Calculated properties

r2SCAN+rVV10 run on PbNb2O6 (C2/c) finished: bulk modulus = 110 GPa
r²SCAN run on La5ZnPb3 (#193) finished: bulk modulus = 48 GPa
r2SCAN+rVV10 run on Al2Ge4O10(O2) (P-1) finished: bulk modulus = 54 GPa
r2SCAN+rVV10 run on KNbSe3 (#14) finished: bulk modulus = 18 GPa